DFT results

We ran r2SCAN meta-GGA on Ti4C3N (space group R-3m) and found that its net moment is 0.00 μB/atom.
We ran HSE06 hybrid DFT on Sr4PI5 (space group #12) and found that its calculated band gap is 2.82 eV.